Computed values

According to r²SCAN+rVV10, Y8GeTe4Se3 (R-3m) has a C11 of 126 GPa, a C12 of 37.2 GPa, a C13 of 53.5 GPa, a C33 of 114 GPa, a C44 of 59.5 GPa and a C14 of -24.0 GPa.

According to r2SCAN, La3MgAg2 (P4/mmm) has a C11 of 63.5 GPa, a C12 of 38.8 GPa, a C13 of 39.4 GPa, a C33 of 53.9 GPa, a C44 of 24.5 GPa and a C66 of 29.1 GPa.

According to r2SCAN, YSc3Ga2 (Immm) has a number of electrons in occupied 4d states per Y atom of 2.1, a mean energy of the filled yttrium 4d states measured from the Fermi level of -1.60 eV, a number of electrons in occupied 3d states per Sc atom of 1.7, a mean energy of the filled scandium 3d states measured from the Fermi level of -1.17 eV, a number of electrons in occupied 4s states per Ga atom of 1.2 and a mean energy of the filled gallium 4s states measured from the Fermi level of -6.38 eV.

According to r²SCAN+U, RbFe(CO3)2 (R-3) has a paramagnetic Curie–Weiss temperature of -97 K.

At the r2SCAN level, ScMg2Sn3 (Cmmm) shows a worst-axis ρ_0λ of 15.7 ×10⁻¹⁶ Ω m².

At the r²SCAN+U level, TlV2(P2O7)2 (P-1) shows a nearest-neighbour bond length d(P–O) of 1.49 Å, a nearest-neighbour bond length d(V–O) of 1.88 Å and a nearest-neighbour bond length d(Tl–O) of 2.64 Å.

According to r²SCAN+U, LiAgMnCl4 (Imma) has a mean Mn spin magnetic moment including the spin polarization it induces of 5 μB.

According to r2SCAN, AgScSnS3 (Pnma) has an EFG V_zz (Sn) of -9.27 ×10²¹ V/m² and a quadrupole asymmetry parameter for tin of 0.28.

According to r²SCAN+rVV10, Sb3SeI4Cl3 (P3m1) has an average Bader charge of Sb of 1.25 e, an average Bader charge of Se of -0.60 e, an average Bader charge of I of -0.35 e and an average Bader charge of Cl of -0.58 e.

At the r2SCAN level, Y3Ni2Ga2 (Pbcm) shows a number of electrons in occupied 4p states per Ga atom of 2.6 and a mean energy of the filled gallium 4p states measured from the Fermi level of -2.24 eV.

At the r2SCAN level, YbB2O4Cl (P-1) shows an energy separation between the spin-up and spin-down valence band maxima of 0.06 eV and a conduction band edge splitting ΔE_c between spin channels of 5.51 eV.

At the r²SCAN shifted to the HSE06 gap level, Na3Y(PO4)2 (C2/m) shows a principal refractive index at 589 nm (axis inclined 21° to c) of 1.61, a refractive index n_b at 589 nm of 1.61 and a refractive index at 589 nm in a direction 21° from the a axis of 1.63.

At the r2SCAN level, ScCoGa5 (P4/mmm) shows a 3d-projected local density of states at the Fermi level per eV per scandium atom of 0.41, a 3d-projected local density of states at the Fermi level per eV per cobalt atom of 0.57, a 4s-projected local density of states at the Fermi level per eV per gallium atom of 0.030 and a 4p-projected local density of states at the Fermi level per eV per gallium atom of 0.17.

According to r2SCAN, Cs3Bi2F9 (P321) has a ΔE_hull of 37 meV atom⁻¹, an energy of cohesion of 3.80 eV atom⁻¹, a calculated density of 4.67 g cm⁻³ and a DFT+SOC formation energy of -2.681 eV atom⁻¹.

At the r²SCAN+U level, RaLa2Fe2O7 (I4/mmm) shows a cell volume per atom of 14 Å3/atom.

At the HSE06 level, CaHf4N6 (Cmcm) shows a theoretical VBM–CBM gap of 1.5 eV.

According to r2SCAN, YCu5Au7 (Imm2) has a N(E_F) with SOC of 0.31 per eV per atom.

According to r2SCAN, Ca12Pd6Bi (Im-3) has a number of electrons outside the atoms per formula unit of 0.65.

At the r2SCAN level, Ca2Ni3IrGa4 (P-4m2) shows a 3d-projected local density of states at the Fermi level per eV per calcium atom of 0.33, a 3d-projected local density of states at the Fermi level per eV per nickel atom of 0.44, a 5d-projected local density of states at the Fermi level per eV per iridium atom of 0.33, a 4s-projected local density of states at the Fermi level per eV per gallium atom of 0.058 and a 4p-projected local density of states at the Fermi level per eV per gallium atom of 0.41.

According to r²SCAN+rVV10, C7H7CoNO6 (C2/c) has an average Bader charge of N of -1.33 e, an average Bader charge of H of 0.42 e, an average Bader charge of Co of 1.42 e, an average Bader charge of C of 0.64 e and an average Bader charge of O of -1.25 e.

At the r²SCAN+U level, Bi2CuFeO6 (R3) shows a ΔH_f of -1.3 eV atom⁻¹.

According to r2SCAN, Nb6RhSn (Pm-3) (remark: metallic, and in good metals electrons carry most of the heat) has a K/G of 2.56, a longitudinal wave speed c_L of 5.60 km/s, a transverse speed of sound of 2.84 km/s, an average acoustic velocity of 3.18 km/s, a T_D of 362 K and a κ_ph,min of 0.92 W/(m K).

At the r2SCAN level, Pd5ZnSb (P4/mmm) shows a cell volume per atom of 16 Å3/atom.

At the r2SCAN level, ThRuH3 (Cmcm) shows an EFG V_zz (Th) of -9.79 ×10²¹ V/m², a quadrupole asymmetry parameter for thorium of 0.54, an absolute value of the nuclear quadrupole coupling constant of thorium of 736 MHz, a frequency of the uppermost Th NQR line of 210 MHz, an EFG V_zz (Ru) of 6.00 ×10²¹ V/m² and a quadrupole asymmetry parameter for ruthenium of 0.25.